Simulation summary

Compound	System	Functional	Remark	Quadrupole coupling C_Q of ¹⁷O [MHz]
reduced-density amorphous InGaZnO<sub>4</sub> (ρ = 4.75 g cm⁻³)	O atom (bonded to 2 Ga and 1 Zn; 2.86 Å from the defect) at an O vacancy holding one H (charge -1; as H on metal; the missing O was bonded to 2 Ga and 1 Zn; nearest metals Zn at 1.7 Å, Ga at 1.7 Å, Ga at 2.9 Å, Ga at 3.5 Å and In at 3.8 Å)	LAK on r2SCAN geometries	such values missed their lab check; a learned potential made the glass; metals trap two of the electrons, and in HSE06 such forms are almost never as stable as charge +1	4.37